DFT results

crystal, system, functional, remark, result
wurtzite Al0.67Sc0.33N with Y on 8.33% of the cation sites, "stress-free, one quasi-random Al28Sc16Y4N48 cell, single domain", r2SCAN, not checked against measurements, elastic stiffness C11 277 GPa; elastic stiffness C12 145 GPa; elastic stiffness C13 129 GPa; elastic stiffness C33 197 GPa; elastic stiffness C44 95 GPa
polar orthorhombic Hf0.5Zr0.5O2 (space group Pca2_1) with 12.5% of the cations replaced by Sc and 12.5% by Nb, "fully relaxed (zero stress), one Hf12Zr12Sc4Nb4O64 SQS realization, single ferroelectric domain, Voigt axes 1 ∥ long lattice vector and 3 ∥ P counted from fluorite", r2SCAN+rVV10, not checked against measurements, elastic stiffness C11 359 GPa; elastic stiffness C22 386 GPa; elastic stiffness C33 377 GPa; elastic stiffness C23 123 GPa; elastic stiffness C13 99 GPa; elastic stiffness C12 134 GPa
polar Pca2₁ phase of HfO2 with 6.25 cat.% Mn and compensating vacancies on 3.12% of O sites, "fully relaxed (zero stress), one Hf30Mn2O62 SQS realization, single ferroelectric domain, Voigt axes 1 ∥ long lattice vector and 3 ∥ P counted from fluorite", LDA, not checked against measurements, elastic stiffness C11 385 GPa; elastic stiffness C22 379 GPa; elastic stiffness C33 384 GPa; elastic stiffness C23 133 GPa; elastic stiffness C13 127 GPa; elastic stiffness C12 155 GPa
wurtzite AlN co-doped with Sr (8.33% of cation sites) and Ti (8.33% of cation sites), "stress-free, Al40Sr4Ti4N48 SQS supercell, one configuration, monodomain", r2SCAN, not checked against measurements, elastic stiffness C11 322 GPa; elastic stiffness C12 133 GPa; elastic stiffness C13 111 GPa; elastic stiffness C33 301 GPa; elastic stiffness C44 98 GPa
"wurtzite AlN with La on 16.7% of the cation sites, with the dopants filling adjacent basal planes in turn", "stress-free, Al40La8N48 cell, single domain", PBEsol, not checked against measurements, elastic stiffness C11 267 GPa; elastic stiffness C12 116 GPa; elastic stiffness C13 103 GPa; elastic stiffness C33 266 GPa; elastic stiffness C44 19 GPa
wurtzite AlN co-doped with Sr (4.17% of cation sites) and Si (4.17% of cation sites), "stress-free, Al44Sr2Si2N48 SQS supercell, one configuration, monodomain", r2SCAN+rVV10, not checked against measurements, elastic stiffness C11 372 GPa; elastic stiffness C12 136 GPa; elastic stiffness C13 108 GPa; elastic stiffness C33 362 GPa; elastic stiffness C44 111 GPa
wurtzite BeO doped with 4.17% Mg on the cation sites, "stress-free, Be46Mg2O48 SQS supercell, one configuration, monodomain", HSE06, not checked against measurements, elastic stiffness C11 437 GPa; elastic stiffness C12 128 GPa; elastic stiffness C13 99 GPa; elastic stiffness C33 461 GPa; elastic stiffness C44 140 GPa
wurtzite GaN with In on 33.3% of the cation sites, "(0001) film at +1% biaxial strain, one quasi-random Ga32In16N48 cell, single domain", r2SCAN+rVV10, not checked against measurements, elastic stiffness C11 290 GPa; elastic stiffness C12 115 GPa; elastic stiffness C13 96 GPa; elastic stiffness C33 309 GPa; elastic stiffness C44 78 GPa
polar orthorhombic (Pca21) HfO2 with Ti on 6.25% of the cation sites, "(111) film at +1% biaxial strain, one quasi-random Hf30Ti2O64 cell, single domain, axis 1 the long one and 3 along the polarization as counted from fluorite", r2SCAN+rVV10, not checked against measurements, elastic stiffness C11 308 GPa; elastic stiffness C22 390 GPa; elastic stiffness C33 387 GPa; elastic stiffness C23 113 GPa; elastic stiffness C13 73 GPa; elastic stiffness C12 104 GPa
wurtzite AlN with Zn on 8.33% of the cation sites and Hf on 8.33% of the cation sites, "(0001) film at +1% biaxial strain, one quasi-random Al40Zn4Hf4N48 cell, single domain", PBEsol, not checked against measurements, elastic stiffness C11 325 GPa; elastic stiffness C12 128 GPa; elastic stiffness C13 114 GPa; elastic stiffness C33 271 GPa; elastic stiffness C44 102 GPa
wurtzite AlN co-doped with Zn (4.17% of cation sites) and Hf (4.17% of cation sites), "stress-free, Al44Zn2Hf2N48 SQS supercell, one configuration, monodomain", r2SCAN+rVV10, not checked against measurements, elastic stiffness C11 384 GPa; elastic stiffness C12 142 GPa; elastic stiffness C13 114 GPa; elastic stiffness C33 353 GPa; elastic stiffness C44 114 GPa
Ti-doped polar orthorhombic HfO2 (Pca2₁) with Ti on 9.38% of cation sites, "fully relaxed (zero stress), one Hf29Ti3O64 SQS realization, single ferroelectric domain, Voigt axes 1 ∥ long lattice vector and 3 ∥ P counted from fluorite", LDA, not checked against measurements, elastic stiffness C11 390 GPa; elastic stiffness C22 409 GPa; elastic stiffness C33 394 GPa; elastic stiffness C23 131 GPa; elastic stiffness C13 113 GPa; elastic stiffness C12 152 GPa
wurtzite AlN with hafnium substituted on 6.25% of cation sites and a compensating cation-vacancy concentration of 2.08% of cation sites, "film orientation (0001), -3% biaxial strain, single quasi-random Al44Hf3N48 supercell, mono-domain", r2SCAN, not checked against measurements, elastic stiffness C11 419 GPa; elastic stiffness C12 180 GPa; elastic stiffness C13 113 GPa; elastic stiffness C33 413 GPa; elastic stiffness C44 97 GPa
polar Pca2₁ phase of ZrO2 with 3.12 cat.% Mg and compensating vacancies on 1.56% of O sites, "film orientation (001), biaxial strain -1%, alloy model: one Zr31MgO63 SQS, domain state: single, tensor axes: 1 = long axis, 3 = P direction from the fluorite reference", PBEsol, not checked against measurements, elastic stiffness C11 382 GPa; elastic stiffness C22 370 GPa; elastic stiffness C33 378 GPa; elastic stiffness C23 134 GPa; elastic stiffness C13 123 GPa; elastic stiffness C12 165 GPa
polar Pca2₁ phase of ZrO2 with 12.5 cat.% Nb and N on 6.25% of anion sites, "fully relaxed (zero stress), one Zr28Nb4O60N4 SQS realization, single ferroelectric domain, Voigt axes 1 ∥ long lattice vector and 3 ∥ P counted from fluorite", r2SCAN, not checked against measurements, elastic stiffness C11 342 GPa; elastic stiffness C22 387 GPa; elastic stiffness C33 388 GPa; elastic stiffness C23 128 GPa; elastic stiffness C13 97 GPa; elastic stiffness C12 124 GPa
polar Pca2₁ phase of HfO2 with 6.25 cat.% Y and compensating vacancies on 1.56% of O sites, "fully relaxed (zero stress), one Hf30Y2O63 SQS realization, single ferroelectric domain, Voigt axes 1 ∥ long lattice vector and 3 ∥ P counted from fluorite", HSE06, not checked against measurements, elastic stiffness C11 360 GPa; elastic stiffness C22 403 GPa; elastic stiffness C33 401 GPa; elastic stiffness C23 130 GPa; elastic stiffness C13 106 GPa; elastic stiffness C12 140 GPa
wurtzite GaN co-doped with Be (8.33% of cation sites) and Si (8.33% of cation sites), "stress-free, Ga40Be4Si4N48 SQS supercell, one configuration, monodomain", LDA, not checked against measurements, elastic stiffness C11 376 GPa; elastic stiffness C12 137 GPa; elastic stiffness C13 99 GPa; elastic stiffness C33 409 GPa; elastic stiffness C44 100 GPa
Te-doped polar orthorhombic Hf0.5Zr0.5O2 (Pca2₁) with Te on 6.25% of cation sites, "fully relaxed (zero stress), one Hf15Zr15Te2O64 SQS realization, single ferroelectric domain, Voigt axes 1 ∥ long lattice vector and 3 ∥ P counted from fluorite", PBEsol, not checked against measurements, elastic stiffness C11 361 GPa; elastic stiffness C22 367 GPa; elastic stiffness C33 360 GPa; elastic stiffness C23 125 GPa; elastic stiffness C13 114 GPa; elastic stiffness C12 147 GPa
polar Pca2₁ phase of Hf0.5Zr0.5O2 with 6.25 cat.% Dy and compensating vacancies on 1.56% of O sites, "fully relaxed (zero stress), one Hf15Zr15Dy2O63 SQS realization, single ferroelectric domain, Voigt axes 1 ∥ long lattice vector and 3 ∥ P counted from fluorite", HSE06, not checked against measurements, elastic stiffness C11 348 GPa; elastic stiffness C22 393 GPa; elastic stiffness C33 391 GPa; elastic stiffness C23 128 GPa; elastic stiffness C13 104 GPa; elastic stiffness C12 136 GPa
wurtzite BeO doped with 41.7% Mg on the cation sites, "stress-free, Be28Mg20O48 SQS supercell, one configuration, monodomain", r2SCAN+rVV10, not checked against measurements, elastic stiffness C11 244 GPa; elastic stiffness C12 111 GPa; elastic stiffness C13 119 GPa; elastic stiffness C33 220 GPa; elastic stiffness C44 87 GPa
Ti-doped polar orthorhombic ZrO2 (Pca2₁) with Ti on 12.5% of cation sites, "film orientation (111), biaxial strain 0%, alloy model: one Zr28Ti4O64 SQS, domain state: single, tensor axes: 1 = long axis, 3 = P direction from the fluorite reference", r2SCAN, not checked against measurements, elastic stiffness C11 209 GPa; elastic stiffness C22 352 GPa; elastic stiffness C33 355 GPa; elastic stiffness C23 104 GPa; elastic stiffness C13 41 GPa; elastic stiffness C12 69 GPa
polar orthorhombic ZrO2 (space group Pca2_1) with 3.12% of the cations replaced by Mg and 6.25% by Nb, "fully relaxed (zero stress), one Zr29Nb2MgO64 SQS realization, single ferroelectric domain, Voigt axes 1 ∥ long lattice vector and 3 ∥ P counted from fluorite", HSE06, not checked against measurements, elastic stiffness C11 321 GPa; elastic stiffness C22 392 GPa; elastic stiffness C33 388 GPa; elastic stiffness C23 124 GPa; elastic stiffness C13 87 GPa; elastic stiffness C12 119 GPa
wurtzite AlN doped with 16.7% La on the cation sites, "stress-free, Al40La8N48 SQS supercell, one configuration, monodomain", PBEsol, not checked against measurements, elastic stiffness C11 268 GPa; elastic stiffness C12 129 GPa; elastic stiffness C13 104 GPa; elastic stiffness C33 284 GPa; elastic stiffness C44 73 GPa
wurtzite GaN co-doped with Mg (8.33% of cation sites) and Zr (8.33% of cation sites), "film orientation (0001), -2% biaxial strain, single quasi-random Ga40Mg4Zr4N48 supercell, mono-domain", r2SCAN, not checked against measurements, elastic stiffness C11 345 GPa; elastic stiffness C12 157 GPa; elastic stiffness C13 112 GPa; elastic stiffness C33 358 GPa; elastic stiffness C44 78 GPa
"wz-AlN with O impurities on 12.5% of anion lattice sites, compensated by vacancies on 4.17% of cation lattice sites", "fully relaxed Al46N42O6 supercell, single-domain", r2SCAN, not checked against measurements, elastic stiffness C11 368 GPa; elastic stiffness C12 126 GPa; elastic stiffness C13 100 GPa; elastic stiffness C33 349 GPa; elastic stiffness C44 113 GPa
wurtzite ZnO doped with 33.3% Be on the cation sites, "stress-free, Zn32Be16O48 SQS supercell, one configuration, monodomain", r2SCAN, not checked against measurements, elastic stiffness C11 249 GPa; elastic stiffness C12 126 GPa; elastic stiffness C13 112 GPa; elastic stiffness C33 249 GPa; elastic stiffness C44 57 GPa
polar orthorhombic (Pca21) ZrO2 with La on 6.25% of the cation sites and Nb on 6.25% of the cation sites, "stress-free, one quasi-random Zr28La2Nb2O64 cell, single domain, axis 1 the long one and 3 along the polarization as counted from fluorite", PBEsol, not checked against measurements, elastic stiffness C11 327 GPa; elastic stiffness C22 360 GPa; elastic stiffness C33 342 GPa; elastic stiffness C23 125 GPa; elastic stiffness C13 104 GPa; elastic stiffness C12 134 GPa
wurtzite GaN with Zn on 16.7% of the cation sites and Hf on 16.7% of the cation sites, "(0001) film at +2% biaxial strain, one quasi-random Ga32Zn8Hf8N48 cell, single domain", r2SCAN, not checked against measurements, elastic stiffness C11 273 GPa; elastic stiffness C12 112 GPa; elastic stiffness C13 103 GPa; elastic stiffness C33 233 GPa; elastic stiffness C44 84 GPa
polar Pca2₁ phase of ZrO2 with 12.5 cat.% La and compensating vacancies on 3.12% of O sites, "film orientation (111), biaxial strain 0%, alloy model: one Zr28La4O62 SQS, domain state: single, tensor axes: 1 = long axis, 3 = P direction from the fluorite reference", PBEsol, not checked against measurements; the polar phase is strongly distorted, elastic stiffness C11 287 GPa; elastic stiffness C22 362 GPa; elastic stiffness C33 350 GPa; elastic stiffness C23 131 GPa; elastic stiffness C13 96 GPa; elastic stiffness C12 118 GPa
wurtzite Al0.75Sc0.25N doped with 8.33% Y on the cation sites, "film orientation (0001), -3% biaxial strain, single quasi-random Al32Sc12Y4N48 supercell, mono-domain", r2SCAN, not checked against measurements, elastic stiffness C11 316 GPa; elastic stiffness C12 171 GPa; elastic stiffness C13 131 GPa; elastic stiffness C33 283 GPa; elastic stiffness C44 73 GPa
wurtzite ZnO co-doped with Na (8.33% of cation sites) and Ga (8.33% of cation sites), "stress-free, Zn40Na4Ga4O48 SQS supercell, one configuration, monodomain", LDA, not checked against measurements, elastic stiffness C11 203 GPa; elastic stiffness C12 125 GPa; elastic stiffness C13 110 GPa; elastic stiffness C33 198 GPa; elastic stiffness C44 36 GPa
polar Pca2₁ phase of ZrO2 with 6.25 cat.% Al and compensating vacancies on 1.56% of O sites, "film orientation (001), biaxial strain -3%, alloy model: one Zr30Al2O63 SQS, domain state: single, tensor axes: 1 = long axis, 3 = P direction from the fluorite reference", PBEsol, not checked against measurements, elastic stiffness C11 412 GPa; elastic stiffness C22 390 GPa; elastic stiffness C33 423 GPa; elastic stiffness C23 159 GPa; elastic stiffness C13 134 GPa; elastic stiffness C12 201 GPa